First-principles data

La₂YZnO (space group P4/mmm, tetragonal); DFT-r2SCAN; calculated bandgap energy: 0.00 eV
HoNiB₄ (space group I4/mmm, tetragonal); DFT-r2SCAN; R at λ = 450 nm: 43 %; R at λ = 550 nm: 48 %; R at λ = 633 nm: 50 %; R at λ = 650 nm: 51 %
Cs3PaPu2Se6 (space group C2/m); r2SCAN+rVV10; size of the spin moment per protactinium atom with spin-orbit interaction included: 1.00 Bohr magnetons; size of the spin moment per plutonium atom with spin-orbit interaction included: 4.91 Bohr magnetons; net μ_spin (SOC): 11.63 μB per formula unit
NpB2C (space group R-3m); DFT-r2SCAN; n(C 2p) per atom summed over filled states: 3.1; carbon 2p band centre (filled states only, Fermi level at zero): -4.99 eV
Ti₄HgCdN₂ (space group P-6m2, hexagonal); DFT-r2SCAN; bare intraband plasma frequency ħω_p: 3.93 eV; lowest principal unscreened plasma frequency: 3.28 eV; lowest volume plasmon energy E_p: 14.18 eV; opaque-surface solar absorptance α_sol: 46 %; T_vis of a 10 nm film: 22 %; spectral extent of optical hyperbolicity: 0.00 eV
Pb2GdAl3O8 (space group Pn-3m); DFT-r2SCAN; 300 K effective density of valence-band states N_V: 2e+20 per cm³; energy offset ΔE to the next same-spin valence band: 0.00 eV; separation of the valence-band edges of the two spin channels: 0.06 eV
12R-Cs₂NaCrF₆; r2SCAN+U; average Bader volume of Cs: 32.5 Å³; average Bader volume of Na: 8.0 Å³; average Bader volume of Cr: 7.4 Å³; average Bader volume of F: 14.9 Å³
Rb₂In₂As₂O₇ (space group P-3m1, trigonal); DFT-HSE06; calculated lowest direct bandgap: 4.31 eV; calculated band gap with SOC: 4.31 eV
C₁₆H₈Cl₂N₂O₂S₂ (space group P-1, triclinic); r2SCAN+rVV10; formation energy per atom: -0.12 eV/atom
BaSrAu10 (space group Pmmm); DFT-r2SCAN; absolute value of eQV_zz/h at the strontium nucleus: 45.6 MHz; highest zero-field quadrupole resonance frequency of the Sr nuclei: 7.59 MHz
Ti₂SbP (space group P6₃/mmc, hexagonal); DFT-r2SCAN; ħω_p: 2.29 eV; root mean square (RMS) electron velocity on the Fermi surface: 3.30 ×10⁵ m/s; bulk resistivity × electron mean free path: 33.6 ×10⁻¹⁶ Ω m²; ħω_p,min: 2.27 eV; largest principal plasma frequency: 2.33 eV; figure of merit ρλ along the optimal transport axis: 32.4 ×10⁻¹⁶ Ω m²
PbOsO₃ (space group Fd-3m, cubic); DFT-r2SCAN; total DOS at the Fermi energy calculated with SOC: 0.41 per eV per atom
RbPaS₃ (space group Pm-3m, cubic); r2SCAN+rVV10; formation energy per atom: -1.80 eV/atom
HfNbSn (space group P4/nmm); DFT-r2SCAN; bare intraband plasma frequency ħω_p: 4.04 eV; lowest principal unscreened plasma frequency: 2.97 eV; lowest volume plasmon energy E_p: 17.05 eV; opaque-surface solar absorptance α_sol: 44 %; T_vis of a 10 nm film: 23 %; spectral extent of optical hyperbolicity: 0.00 eV
La₂NSe (space group R3m, rhombohedral); DFT-r2SCAN; ε′(633 nm): 2.7; imaginary part of the dielectric function at 633 nm: 4.5
Lu₂WO₆ (space group P2/c, monoclinic); DFT-r2SCAN; elastic constant C11: 289 GPa; elastic constant C12: 117 GPa; elastic constant C13: 122 GPa; elastic constant C22: 333 GPa; elastic constant C23: 121 GPa; elastic constant C33: 288 GPa
Sc₂Co₂Zn₁₅ (space group R-3m, rhombohedral); DFT-r2SCAN; Fermi-level density of states: 0.32 per eV per atom
LaY₃Te₆ (space group P2₁/m, monoclinic); r2SCAN+rVV10 shifted to the HSE06 gap; refractive index n_b at 589 nm: 3.44; 589 nm index of refraction with vibration direction nearly normal to (001): 3.47; 589 nm refractive index along an indicatrix axis inclined at 8° to a: 3.50
PuNi₄Au (space group F-43m, cubic); DFT-r2SCAN; total DOS at the Fermi energy calculated with SOC: 0.71 per eV per atom
CsK₃Se₂ (space group Pmc2₁, orthorhombic); r2SCAN+rVV10 shifted to the HSE06 gap; long-wavelength refractive index: 1.92; optical dielectric constant: 3.69; index of refraction at 589 nm: 2.02; zero-frequency electronic birefringence Δn(0): 0.014; Δn(589 nm): 0.018; V-number: 12
AgZnGaTe₃ (space group Cm, monoclinic); r2SCAN+rVV10; average Bader volume of Ag: 24.9 Å³; average Bader volume of Zn: 17.0 Å³; average Bader volume of Ga: 18.3 Å³; average Bader volume of Te: 39.0 Å³
HfTaMn₄ (space group P-6m2, hexagonal); DFT-r2SCAN; calculated band gap with SOC: 0.00 eV
Ca2AsP (space group P3m1); r2SCAN+rVV10; average Bader volume of Ca: 14.5 Å³; average Bader volume of As: 36.1 Å³; average Bader volume of P: 34.7 Å³
NaNi₄(PO₄)₃ (space group Pnnm, orthorhombic); r2SCAN+U; d_NN(P–O): 1.50 Å; d_NN(Ni–O): 1.94 Å; d_NN(Na–O): 2.47 Å